Computed values

the Σ51 (551)[1-10] symmetric tilt grain boundary in fcc Cu, pulled along its normal at 0 K with the lateral lattice held, 48-site bicrystal 2.5 Å across at its narrowest with boundaries 12 Å apart
functional: r2SCAN
remark: not checked against measurements; the boundary rearranged before its highest stress
relative ideal tensile strength change compared with the pristine crystal tensioned along the same axis in its primitive cell: -12.0 %

O vacancy near the SiO<sub>2</sub>/polar-Al<sub>0.25</sub>Ga<sub>0.75</sub>N interfaces, 1.1 Å into the amorphous SiO2 from interface 2, the N face, (000-1), of Al0.25Ga0.75N against SiO2, total charge 0, reaction: Si-Si + a free H atom → Si• + H-Si, or a bridge of H
functional: r2SCAN
remark: one path at one site in one model; not checked against measurements
initial-state energy vs. neutral site plus a gas-phase H atom: -0.03 eV
relative energy of the transition state, referenced to the neutral site plus a free H atom: 0.36 eV
final-state total energy relative to the neutral site and atomic H in vacuum: -1.27 eV

amorphous In-Ga-Zn oxide (In:Ga:Zn = 10:1:1), O atom (bonded to 3 In and 1 Ga at 1.90 to 2.46 Å), defect-free, quenched sample 7
functional: LAK on r²SCAN geometries
remark: such values missed their lab check; a learned potential made the glass
oxygen-17 quadrupolar coupling C_Q: 3.00 MHz

hydroxylated α-Al<sub>2</sub>O<sub>3</sub>(1-102) (4.1 nm⁻² terminal OH, 4.1 nm⁻² bridging OH), etch step *Al + *OH + HF(g) + HF(g) → *Al-F + HF(g) + H2O(g) (HF turning OH into H2O, with a second HF as the proton's relay), cell area 1.22 nm²
functional: r²SCAN+rVV10
outward dipole difference per cell, μ<sub>final</sub> − μ<sub>initial</sub>, between the surfaces after and before the step, with any gaseous product desorbed: -0.17 e Å